tetragonal AlTiMg2 [#123]
functional: DFT-HSE06
electronic density of states near the Fermi level (within about 0.2 eV): 0.422 states/eV per atom
average electron speed at the Fermi level: 4.956 10⁵ m/s
modulus of rigidity (Hill average): 47.87 GPa
E_Hill: 118.1 GPa
elastic constant C11: 108.0 GPa
elastic constant C12: 74.73 GPa

hexagonal SnSi3 [#187], in the unit cell of GeSi3
functional: DFT-r2SCAN
electronic density of states near the Fermi level (within about 0.2 eV): 0.111 states/eV per atom

trigonal SnHfS2Te2 [#156]
functional: r2SCAN+D3(BJ)
electronic density of states near the Fermi level (within about 0.2 eV): 0.193 states/eV per atom

monoclinic BiSc4Te4 [#12]
functional: TPSS
electronic density of states near the Fermi level (within about 0.2 eV): 0.363 states/eV per atom

orthorhombic SnAg3, ε_biax = -1% in the (001) plane
functional: WC
electronic density of states near the Fermi level (within about 0.2 eV): 0.279 states/eV per atom

tetragonal Ag4NiCo [#123], in the unit cell of CoNiCu4
functional: DFT-r2SCAN
electronic density of states near the Fermi level (within about 0.2 eV): 0.401 states/eV per atom
spin polarization near E_F: -24.66 %
maximum local spin moment: 1.687 μB

tetragonal Rh4NbTa3 [#139]
functional: DFT-r2SCAN
electronic density of states near the Fermi level (within about 0.2 eV): 0.749 states/eV per atom

monoclinic Pt3TeS2Se3 [#8], uniaxial strain ε = -3% along [010]
functional: DFT (LDA)
electronic density of states near the Fermi level (within about 0.2 eV): 0.132 states/eV per atom

Ba [Im-3m]
functional: OFR2
electronic density of states near the Fermi level (within about 0.2 eV): 1.310 states/eV per atom
average electron speed at the Fermi level: 3.752 10⁵ m/s

tetragonal Al3N2As [#119], in the unit cell of Ga3N2As
functional: DFT-r2SCAN
electronic density of states near the Fermi level (within about 0.2 eV): 0.066 states/eV per atom

tetragonal Rh2MoZr3 [#123]
functional: DFT-r2SCAN
electronic density of states near the Fermi level (within about 0.2 eV): 0.619 states/eV per atom
polarization-averaged intraband plasma energy: 4.327 eV
in-plane Drude plasma frequency: 4.535 eV
Drude ħω_p (c-axis component): 3.877 eV
(ρλ)_avg over directions: 12.61 10⁻¹⁶ Ω m²
(ρλ)_ab: 10.96 10⁻¹⁶ Ω m²

cubic InZnAuTi [#216]
functional: DFT-r2SCAN
electronic density of states near the Fermi level (within about 0.2 eV): 0.726 states/eV per atom
average electron speed at the Fermi level: 2.703 10⁵ m/s
polarization-averaged intraband plasma energy: 3.594 eV
(ρλ)_avg over directions: 14.71 10⁻¹⁶ Ω m²

orthorhombic VTi2Si2Ge [#65]
functional: DFT-HSE06
electronic density of states near the Fermi level (within about 0.2 eV): 0.389 states/eV per atom

L12 trinickel silicide
functional: r2SCAN+rVV10
electronic density of states near the Fermi level (within about 0.2 eV): 0.540 states/eV per atom
average electron speed at the Fermi level: 1.595 10⁵ m/s

orthorhombic Ga2AgGe5 [#69]
functional: DFT-HSE06
remark: doubtful: it relaxed to a cell whose proportions differ from the given one's by over 8%
electronic density of states near the Fermi level (within about 0.2 eV): 0.317 states/eV per atom

LaCuSb [P-6m2], on the lattice of LaPtSb
functional: revTPSS
electronic density of states near the Fermi level (within about 0.2 eV): 0.817 states/eV per atom
average electron speed at the Fermi level: 3.180 10⁵ m/s